## Ni4SiY (space group #65), in the unit cell of YNi4Al
DFT (r2SCAN) results
mean distance to the nearest neighbour: 2.475 Å
mean distance from the Si site to its 8 nearest neighbours: 2.411 Å

## Ti2Mo2S5Te3 (space group P3m1), +2.25% uniaxial strain along [1-100], other dimensions held
r²SCAN+D3(BJ) results
mean distance to the nearest neighbour: 2.502 Å
shortest distance from Mo to its first shell of neighbours: 2.433 Å
longest distance from Mo to its first shell of neighbours: 2.727 Å

## LiNbO6Sc2 (space group #146), +4.5% biaxial strain parallel to (0001), zero out-of-plane strain
hybrid DFT (HSE06) results
mean distance to the nearest neighbour: 2.026 Å
shortest distance from O to its first shell of neighbours: 1.918 Å
longest distance from O to its first shell of neighbours: 2.290 Å

## NaLiIn2Te4 (space group I-4), +3% shear strain between [001] and [100]
DFT (r2SCAN) results
mean distance to the nearest neighbour: 2.833 Å
shortest distance from In to its first shell of neighbours: 2.796 Å
longest distance from In to its first shell of neighbours: 2.821 Å

## rock-salt BaO (space group Fm-3m), +2.4% biaxial strain in the (001) plane, other dimensions held
DFT (r2SCAN) results
mean distance to the nearest neighbour: 2.772 Å
shortest distance from O to its first shell of neighbours: 2.772 Å
longest distance from O to its first shell of neighbours: 2.839 Å

## ordered Ba0.25Ca0.75S (space group #65), applied [001]–[100] shear of +4.5%
DFT (r2SCAN) results
mean distance to the nearest neighbour: 2.843 Å
shortest distance from Ba to its first shell of neighbours: 3.003 Å
longest distance from Ba to its first shell of neighbours: 3.126 Å

## CaCl2Hg (space group #166), applied [0001]–[11-20] shear of +3.38%
DFT (r2SCAN) results
mean distance to the nearest neighbour: 3.025 Å
shortest distance from Cl to its first shell of neighbours: 2.738 Å
longest distance from Cl to its first shell of neighbours: 2.740 Å

## As2NSr4 (space group #139), in the unit cell of Sr4Au2N
DFT (r2SCAN) results
mean distance to the nearest neighbour: 2.748 Å
mean distance from the As site to its 9 nearest neighbours: 3.446 Å

## ordered Sc0.75Al0.25N (space group #12), +1.5% biaxial strain parallel to (001), zero out-of-plane strain
DFT (r2SCAN) results
mean distance to the nearest neighbour: 2.184 Å
shortest distance from N to its first shell of neighbours: 2.163 Å
longest distance from N to its first shell of neighbours: 2.290 Å

## paramontroseite vanadium(IV) oxide, applied [001]–[100] shear of +3.6%
DFT (r2SCAN) results
mean distance to the nearest neighbour: 1.845 Å
longest distance from O to its first shell of neighbours: 2.112 Å

## ordered Sn0.5Ge0.25Si0.25 (space group #115), -1.5% biaxial strain parallel to (001), zero out-of-plane strain
DFT (r2SCAN) results
mean distance to the nearest neighbour: 2.594 Å
shortest distance from Sn to its first shell of neighbours: 2.586 Å
longest distance from Sn to its first shell of neighbours: 2.617 Å

## Zn2STe (space group P3m1), +2.4% biaxial strain in the (11-20) plane, other dimensions held
hybrid DFT (HSE06) results
mean distance to the nearest neighbour: 2.477 Å
shortest distance from S to its first shell of neighbours: 2.376 Å
longest distance from S to its first shell of neighbours: 2.522 Å

## ordered Sc0.5Ga0.5N (space group #164), in the unit cell of ScAlN2
DFT (r2SCAN) results
mean distance to the nearest neighbour: 2.135 Å
mean distance from the Ga site to its 6 nearest neighbours: 2.110 Å

## rock-salt magnesium selenide (space group #225), under uniaxial strain of +2.4% in the [001] direction, other dimensions fixed
DFT (r2SCAN) results
mean distance to the nearest neighbour: 2.732 Å
shortest distance from Mg to its first shell of neighbours: 2.732 Å
longest distance from Mg to its first shell of neighbours: 2.797 Å

## O12Sc6W (space group #148), in the unit cell of Ti6WO12
DFT (r2SCAN) results
mean distance to the nearest neighbour: 1.957 Å
mean distance from the Sc site to its 6 nearest neighbours: 2.067 Å

## Ba2Ta2O7 (space group Imma), on the lattice of Ba2Bi2O7
hybrid DFT (HSE06) results
mean distance to the nearest neighbour: 2.124 Å
mean distance from the Ta site to its 6 nearest neighbours: 2.049 Å

## BaAl2Sn3 (space group P6/mmm), on the lattice of BaGa2Sn3
DFT (r2SCAN) results
mean distance to the nearest neighbour: 3.118 Å
mean distance from the Al site to its 6 nearest neighbours: 2.995 Å

## CdSe6Zn5 (space group #160), in the unit cell of CdZn5S6
DFT (r2SCAN) results
mean distance to the nearest neighbour: 2.352 Å
mean distance from the Se site to its 4 nearest neighbours: 2.372 Å

## GaAl2B2Sb5 (space group R3m), -1.5% uniaxial strain along [0001], other dimensions held
DFT (r2SCAN) results
mean distance to the nearest neighbour: 2.436 Å
shortest distance from Ga to its first shell of neighbours: 2.560 Å
longest distance from Ga to its first shell of neighbours: 2.595 Å

## ZnCrF6 (space group R-3), +2.4% uniaxial strain along [0001], other dimensions held
hybrid DFT (HSE06) results
mean distance to the nearest neighbour: 1.847 Å
shortest distance from F to its first shell of neighbours: 1.819 Å
longest distance from F to its first shell of neighbours: 2.041 Å

## CsKNa2Se2 (space group #99), in the unit cell of CsKNa2S2
DFT (r2SCAN) results
mean distance to the nearest neighbour: 3.025 Å
mean distance from the Se site to its 4 nearest neighbours: 2.840 Å

## Ag2FH2Rb (space group #139), in the unit cell of RbK2H2F
DFT (r2SCAN) results
mean distance to the nearest neighbour: 2.056 Å
mean distance from the Ag site to its 6 nearest neighbours: 2.725 Å

## Cd2Mn3SSe4 (space group #160), in the unit cell of Cd2Zn3SSe4
DFT (r2SCAN) results
mean distance to the nearest neighbour: 2.474 Å
mean distance from the Mn site to its 4 nearest neighbours: 2.487 Å

## Mg2SeTe3Zn2 (space group #8), in the unit cell of Mg2Zn2STe3
DFT (r2SCAN) results
mean distance to the nearest neighbour: 2.572 Å
mean distance from the Se site to its 4 nearest neighbours: 2.536 Å

## LuFClI (space group R3m), on the lattice of LaFClI
rVV10 results
mean distance to the nearest neighbour: 2.768 Å
mean distance from the Lu site to its 3 nearest neighbours: 2.462 Å

## ordered Hf0.5Zr1.5P (space group #107), in the unit cell of HfTi3P2
DFT (r2SCAN) results
mean distance to the nearest neighbour: 2.547 Å
mean distance from the Zr site to its first shell of neighbours: 2.614 Å

## cubic perovskite Cl3CsYb (space group #221), under uniaxial strain of +2.4% in the [110] direction, other dimensions fixed
DFT-PBEsol results
remark: doubtful
mean distance to the nearest neighbour: 2.878 Å
shortest distance from Cs to its first shell of neighbours: 3.742 Å
longest distance from Cs to its first shell of neighbours: 3.832 Å

## Cd2Ga2O5 (space group R3m), on the lattice of Cd2In2O5
DFT (r2SCAN) results
mean distance to the nearest neighbour: 2.126 Å
mean distance from the Ga site to its first shell of neighbours: 2.143 Å

## AgMgPdY (space group #160), in the unit cell of MgLaPdAg
DFT (r2SCAN) results
mean distance to the nearest neighbour: 2.838 Å
mean distance from the Y site to its 14 nearest neighbours: 3.382 Å

## ZrHfN2 (space group R-3m), on the lattice of YHfN2
DFT (r2SCAN) results
mean distance to the nearest neighbour: 2.320 Å
mean distance from the Zr site to its 6 nearest neighbours: 2.395 Å

## ordered Ti2Si0.5Sn0.5 (space group #12), in the unit cell of Ti4AlSn
DFT (r2SCAN) results
mean distance to the nearest neighbour: 2.790 Å
mean distance from the Si site to its 12 nearest neighbours: 2.883 Å

## AuCd-type MoPt, applied [010]–[001] shear of +3.6%
DFT (r2SCAN) results
mean distance to the nearest neighbour: 2.729 Å
shortest distance from Pt to its first shell of neighbours: 2.729 Å
longest distance from Pt to its first shell of neighbours: 2.872 Å